First-principles data

| Compound | Space group | System | Functional | Result |
|---|---|---|---|---|
| ZrNbCN | Pmm2 | - | DFT-HSE06 | DOS near EF (about ±0.4 eV) 0.258 states/eV per atom |
| Hf2NbCr2N5 | R3m | - | DFT-PBEsol | DOS near EF (about ±0.4 eV) 0.422 states/eV per atom; spin polarization near the Fermi level 12.05 %; largest atomic spin magnetic moment 2.066 Bohr magnetons |
| TiS (titanium(II) sulfide) | P6_3/mmc | substitutional Cl impurity at the S site, substituted fraction x = 1/18 | LAK | DOS near EF (about ±0.4 eV) 0.611 states/eV per atom |
| AgGa2Se4 | I-4 | substitutional Cd impurity at the Ga site (site 2 of 2), substituted fraction x = 1/10 | DFT-r2SCAN | DOS near EF (about ±0.4 eV) 0.636 states/eV per atom |
| RuNi2Cu | Cm | substitutional Ag impurity at the Cu site, substituted fraction x = 1/9 | GAM | DOS near EF (about ±0.4 eV) 1.300 states/eV per atom; spin polarization near the Fermi level -33.23 %; largest atomic spin magnetic moment 0.735 Bohr magnetons |
| La2Au3GaAl4 | C222 | Y substituting for La, 1 in 6 | DFT-PBEsol | DOS near EF (about ±0.4 eV) 0.440 states/eV per atom |
| In2CrTeO8 | Cmmm | - | DFT-PBEsol | DOS near EF (about ±0.4 eV) 0.202 states/eV per atom; spin polarization near the Fermi level 84.21 %; shear modulus (VRH average) 75.65 GPa; E_Hill 199.0 GPa; largest atomic spin magnetic moment 1.711 Bohr magnetons; Hill-averaged Poisson ratio 0.315 |
| VRh6Al | P4/mmm | - | DFT-r2SCAN | DOS near EF (about ±0.4 eV) 0.777 states/eV per atom |
| YSc2S3 | P-3m1 | neutral Y-site vacancy, 24-atom supercell | DFT-HSE06 | DOS near EF (about ±0.4 eV) 0.365 states/eV per atom |
| Y3Zn2Ga4 | C2/m | substitutional Cd impurity at the Ga site (next to 2 Ga and 1 Zn), substituted fraction x = 1/12 | HSE12s | DOS near EF (about ±0.4 eV) 0.413 states/eV per atom |
| Sc3Cu4Ge4 | Immm | substitutional Li impurity at the Cu site, 12.5% Li-doped | r2SCAN+SOC | DOS near EF (about ±0.4 eV) 0.238 states/eV per atom |
| CoPdO3 | R-3 | neutral O-site vacancy, 40-atom supercell | SCAN+rVV10 | DOS near EF (about ±0.4 eV) 0.622 states/eV per atom |
| BaNb7O9 | P4/mmm | substitutional Zn impurity at the Nb site (site 3 of 3), substituted fraction x = 1/14 | rev-vdW-DF2 | DOS near EF (about ±0.4 eV) 0.317 states/eV per atom |
| MoPt3Cu2 | P4/mmm | - | DFT-r2SCAN | DOS near EF (about ±0.4 eV) 0.624 states/eV per atom |
| TiIrGe | Pnma | - | MS-B86bl | DOS near EF (about ±0.4 eV) 0.648 states/eV per atom |
| Sr3Ir4Sn4 | I-42m | neutral interstitial H, 33-atom supercell | MS-PBEl | DOS near EF (about ±0.4 eV) 0.437 states/eV per atom |